Crystal & Space group & Case & Method & Remark & Calculated gap between filled and empty levels [eV] \\
\hline
Ba$_{2}$ZrTiO$_{6}$ & #99 & substitutional Bi impurity at the Zr site, substituted fraction x = 1/4 & GGA-PBEsol & - & 0.000 \\
Ga6PAs2Sb3 & P3m1 & neutral O interstitial, 48-atom cell & HSE & - & 0.077 \\
Cs$_{2}$LiMnH$_{6}$ & #147 & neutral Mn interstitial, cell size N$_{atoms}$ = 30 & GGA-PBEsol & - & 0.035 \\
HfZr2TiS8 & P1 & Br substituting for S (site 8 of 8), 1 in 16 & HLE17 & - & 0.000 \\
GeSi$_{3}$ & #63 & substitutional Bi impurity at the Ge site, +2.4% biaxial strain in the (010) plane, 1/8 doping & vdW-DF-C09 & - & 0.000 \\
orthorhombic GeSe & - & substitutional Re impurity at the Ge site, substituted fraction x = 1/16 & HSE & doubtful: the run may have ended in a false, metastable or unconverged electronic or spin state & 0.000 \\
Pd$_{8}$ON$_{15}$ & #1 & pair in the far arrangement & GAM & - & 0.000 \\
BaSr2CrF8 & P-1 & neutral Sr vacancy, 36-atom cell & HLE16 & - & 1.119 \\